Formula	Case	Method	Remark	Result
dissociation step *Rh(CH<sub>2</sub>CHCH<sub>2</sub>)(CO) → *Rh(CO) + *CH<sub>2</sub>CHCH<sub>2</sub> on the (100) facet of Rh	-	RPBE//rev-vdW-DF2	-	energy barrier for the surface reaction from the adsorbed initial state 0.20 eV
Si<sub>4</sub>O<sub>5</sub>N<sub>2</sub>/Si(001) interface with a nearby oxygen vacancy	1.3 Å into the Si from interface 2, total charge +1, reaction: Si-H-Si → Si-Si + H on a nearby anion	r²SCAN + transition-state theory with a kT/h prefactor	one path at one site in one model; the products have a lower arrangement; not checked against measurements	decadic logarithm of the ZPVE-corrected rate constant of the reverse reaction in s⁻¹ at 125 °C 5.7; decadic logarithm of the ZPVE-corrected rate constant of the reverse reaction in s⁻¹ at 400 °C 8.9
initially bare diamond(100), with symmetric dimers (2×1), after adsorbing 1.0 HCl per nm²	1.01 nm² cell	r²SCAN+rVV10	r2SCAN+rVV10's magnetism here may be an artefact; this method missed its lab check on level shifts	E<sub>HOMO</sub> of the slab's top half (vs. vacuum level) -5.92 eV; LUMO level of the upper half of the slab relative to vacuum -4.01 eV
Cu<sub>2</sub>O(111) (clean surface)	surface Cu atom (bonded to O, and to Cl of the adsorbate; 0.7 Å below the adsorbate-free surface's top heavy atom; Cu-O 1.89 Å, Cu-adsorbate Cl 2.24 Å) beside reacted SiCl4 (split into Cl3Si (on Cu and O) and Cl (on Cu)), adsorbed at a surface density of 0.81 × 10¹⁴ per cm²	PBEsol ΔSCF on r²SCAN+rVV10 geometries	its lab check passed, but had no case like this; another termination may be more stable; the surface is metastable, as it has a lower form; includes a rearrangement of the slab; its calibration, in a metal, may not carry over; other products may be lower; less sure for a transition metal in a compound	BE(Cu 2p3/2) relative to E<sub>vac</sub> of the surface prior to adsorption (single-line experimental calibration) 937.81 eV
amorphous phase of In-Ga-Zn-O with 3:1:1 cation stoichiometry	O atom (bonded to 4 In; 3.64 Å from the defect) at an O vacancy holding one H (charge +1; as H on metal; the missing O was bonded to 4 In; nearest metals In at 2.1 Å, In at 2.3 Å, In at 2.3 Å, In at 2.5 Å and In at 3.1 Å)	DFT-r2SCAN	such values missed their lab check; a learned potential made the glass	¹⁷O quadrupole coupling C_Q (eQV_zz/h) -1.59 MHz; asymmetry parameter η of the electric field gradient tensor 0.38
amorphous GeS2	reaction Ge-S + H2 → Ge-H + H-S of one molecule with one Ge-S bond, mean over 3 typical bonds	rev-vdW-DF2 on r²SCAN+rVV10 geometries	the same calculation in r2SCAN+rVV10 missed its lab check on reaction energies; a learned potential made the glass	E(product) − E(empty glass) − E(free molecule) 0.45 eV
hexagonal La<sub>2</sub>O<sub>3</sub>	Cr dopant on a La site, charge state -2, total spin 5/2, approximate point group C1	DFT-HSE06	this charge is never the stable one; the ground state is unsure	sum of Cr atomic spin populations 4.44 electrons; sum of La atomic spin populations 0.14 electrons; sum of O atomic spin populations 0.42 electrons
Si-O bond-breaking step in wet etching of a silylated oxide or low-k film by aqueous HF<sub>2</sub>⁻ (cluster model Si(CH<sub>2</sub>Cl)(CH<sub>3</sub>)<sub>2</sub>-OSiH<sub>3</sub>)	3 additional explicit water molecules, 1 M etchant, associative mechanism	LC-ωPBE-D3(BJ)/SMD//B3LYP-D4	this method missed its lab check	maximum Gibbs energy rise from the reactants or any minimum to a later transition state at 25 °C 82.9 kJ/mol; lg(k/s⁻¹) per bond from Eyring theory at 25 °C and c(etchant) = 1 mol/L -1.7